Task: estimate the ωB97M-V//ωB97X-D3(BJ) result for gaseous ClF5 (name: chlorine pentafluoride).
Answer: F 2p contribution to the hole orbital after ionisation without geometry relaxation 69 %, Cl 3p contribution to the hole orbital after ionisation without geometry relaxation 15 %, Cl 3s contribution to the hole orbital after ionisation without geometry relaxation 12 % and rms radius of the hole orbital for vertical ionization 1.6 Å

Q: What does rev-vdW-DF2 give for the reaction 3 Rh(C2H4)2Cp(g) + 4/3 Si3H8(g) → Rh3Si4(s) + 3 CpH(g) + 6 C2H4(g) + 23/6 H2(g) (remark: this method missed its lab check, putting depositions too far uphill)?
A: The reaction energy without zero-point or thermal corrections is -4.92 eV, the reaction Gibbs energy at 200 °C with all gaseous species at partial pressures of 1 bar is -10.51 eV, the reaction Gibbs energy at 300 °C with all gaseous species at partial pressures of 1 bar is -11.60 eV and the reaction Gibbs energy at 400 °C with all gaseous species at partial pressures of 1 bar is -12.68 eV.

Task: estimate the PBE0-D3(BJ) result for gaseous YF2.
Answer: electric dipole moment 2.72 D, HOMO level -4.76 eV, calculated ΔE_HOMO-LUMO 2.53 eV, vibrational zero-point energy 8.0 kJ/mol, entropy at 298 K and standard pressure 287 J/(mol K) and harmonic frequency of the mode with the highest IR intensity 599 cm-1

Task: estimate the r2SCAN+rVV10 result for one CO molecule in densified a-SiO2 (at the transition state in the bottleneck of one simulation cell, within a ring of 9 Si and 9 O, centered 2.03 Å from the nearest atom of the unperturbed glass, shortest contact C···O 2.32 Å) (remark: the glass is a bond-switching model).
Answer: total Bader charge of the molecule -0.04 e, bond length r of the molecule 1.141 Å, displacement of the most displaced atom of the amorphous host 0.47 Å and glass deformation energy E_def 0.48 eV

Task: estimate the rev-vdW-DF2//r2SCAN+rVV10 result for the reaction NH2* + phenol → OPh* + NH3 on a-Si3N4 with 4.3 NH2/nm² and 4.3 NH/nm² (surface cell area 1.16 nm²) (remark: not checked against measurements; its edge-sharing tetrahedra may be unusually reactive; one patch of a glass that a learned potential made; the slab has a lower form).
Answer: ΔE, separated reactants → adsorbed products -1.17 eV, reaction energy between isolated reactants and isolated products -0.69 eV and ΔE_des (gaseous product) 0.48 eV

Q: What does r2SCAN + dilute-defect thermodynamics give for Al on Pt's site in PtAl2 [Fm-3m] (remark: not checked against measurements)?
A: The low-temperature effective formation energy at exact stoichiometry is 1.40 eV.

Q: What does ωB97M-V//ωB97X-D3(BJ) give for the gas-phase dissociative ionization e⁻ + ScEtCl2 → ScEtCl⁺ (rearranged) + Cl + 2 e⁻ (remark: not checked against measurements)?
A: The 0 K thermochemical threshold energy is 11.51 eV.

Q: What does ωB97M-V/C-PCM//B3LYP-D4 give for the splitting of the germanium–hydrogen bond of Ge(GeH3)2(SiH3)–H (a cluster mimicking SiGe) by the OH⁻ anion in water (3 extra explicit H2O, [etchant] = 1 M, direct, adduct-free alternative to the lowest pathway found) (remark: this method missed its lab check; ωB97M-V's barriers for Ge and SiGe are far above those from measured etch rates)?
A: The Gibbs free energy barrier at 25 °C (largest rise from the reactants or any preceding minimum) is 141.0 kJ/mol.

Task: estimate the r2SCAN+rVV10 on rescaled PBEsol geometries result for the (6-1-50) surface of Ru [P6_3/mmc, No. 194] (unreconstructed stepped surface, (10-10) terraces with closely spaced top two planes, PBEsol minimum-energy edge termination with 7-fold coordinated Ru as its least coordinated atom) (remark: not checked against measurements; run without spin, though a magnetic state lies lower).
Answer: surface energy 3.78 J m⁻²

Q: What does r2SCAN+rVV10 give for the reaction H* + H* → H2(g) (recombinative desorption) at two top atoms that surface each other across a trough (Ga-H and As-H) on otherwise uncovered (110) surface of GaAs (1.35 nm² supercell)?
A: The qB(reacting Ga, TS) is 0.78 e and the qB(reacting As, TS) is -0.55 e.

Task: estimate the ωB97M(2)//PBE0-D3(BJ) result for the gas-phase reaction YCp3 + H2O → YCp2(OH) + CpH (remark: not checked against measurements; the saddle lies below the separated products; the barrier from the reactants' complex may be much higher).
Answer: one-step enthalpic barrier at 298 K, measured from the isolated reactants 18.4 kJ/mol

Q: What does HSE give for interstitial hydrogen in amorphous indium gallium zinc oxide (In:Ga:Zn = 1:2:1) (average of 3 sites, each coordinated by 1 In) (remark: a learned potential made the glass; not checked against measurements; in r2SCAN it would probably ionise first at some sites)?
A: The ΔE‡ of the lowest-barrier H hop among metals, defect charge -1 is 0.76 eV.